MoTe2F (R-3m)
functional: PET-OMat-S (machine-learned potential)
remark: without LO-TO splitting
highest zone-center phonon frequency: 209 cm⁻¹

AgCu7 (Fm-3m)
functional: BEEF-vdW
remark: without LO-TO splitting
highest zone-center phonon frequency: 237 cm⁻¹